Simulation summary

Within MACE-MPA-0 (machine-learned potential), Cu$_{3}$Sn$_{2}$Bi (P6$_{3}$/mmc) (remark: without LO-TO splitting) is found to have a highest-frequency Γ mode without LO–TO splitting of 189 cm⁻¹.

vanadium(IV) oxide(100) (P-1) (13.8 Å thick) was studied in HSEsol (remark: doubtful: this k-mesh is coarse for a metal), where its ionization energy equals 5.3 eV.

Sr$_{2}$NiO$_{3}$Cl(100) (P4/nmm) (7.6 Å thick) was studied in DFT-HSE06 (remark: doubtful: it includes the strain energy of another functional's geometry), where its surface energy per unit area equals 0.7 J m-2.

Within DFT-r2SCAN, SrBiO$_{2}$Cl (P2$_{1}$/m) is found to have a formation enthalpy of -2.2 eV atom⁻¹.